First-principles data

BEEF-vdW predicts that ErAu4 [I4/m] has a DOS within ~0.2 eV of EF of 1.559 states/eV per atom, a near-EF spin polarization of -79.94 % and a largest atomic spin magnetic moment of 2.537 Bohr magnetons. r²SCAN gives a neutral Ge vacancy (site 1 of 4) in Ge5Si3 [Amm2] (48-atom cell, Ge-rich) a defect formation enthalpy ΔHf of 3.59 eV. r²SCAN gives a free-standing 2D crystal of AsS2 a computed largest Eg near the Fermi energy of 2.016 eV and a computed E_gap (HOMO-LUMO) of 2.016 eV. GGA-PBEsol gives tetragonal Zr4NbC4 [I4/m] a heat of formation of -0.81 eV per atom. BEEF-vdW gives Co substituting for Zn (site 2 of 3) in Y2AgZn4Al3 [C222] (1 in 12) a DOS within ~0.4 eV of EF of 0.497 states/eV per atom. HSEsol gives the (100) surface of BaMg2Si2 [I4/mmm] (9.2 Å film) (remark: doubtful: it includes the strain energy of another functional's geometry) an E_surf of 0.98 J m⁻². r²SCAN+SOC predicts that hexagonal Zr5Pb3As [P6_3/mcm] has a DOS within ~0.4 eV of EF of 0.488 states/eV per atom. r²SCAN+D3(BJ) predicts that a neutral vacant Zr site (site 4 of 4) in trigonal HfZr4Se7Te3 [P3m1] (supercell of 45 atoms) has a DOS within ~0.4 eV of EF of 0.329 states/eV per atom.